Calculated properties

* one K atom on suspended single-layer 1H-NbS$_2$ with two vertically aligned S vacancies, one per face, at the energy maximum along the penetration reaction coordinate: rev-vdW-DF2 E$_{def}$ of the sheet 2.59 eV
* one Ti atom on a free-standing trigonal-prismatic (1H) WS$_2$ monolayer with two adjacent S top-bottom pairs missing, at the energy maximum along the penetration reaction coordinate: r2SCAN+rVV10 E$_{def}$ of the sheet 4.75 eV